First-principles data

[DFT-r2SCAN] Si diffusion along the Σ = 9 (114)[1-10] symmetric tilt boundary in body-centered cubic Mo (remark: this method missed its lab check): migration barrier of the pair of substitutional Si and a vacancy on Mo sites (along [1-10]) = 1.33 eV, migration barrier of the pair of substitutional Si and a vacancy on Mo sites (along [22-1]) = 2.46 eV, migration barrier of the Si interstitial or interstitialcy (along [1-10]) = 1.17 eV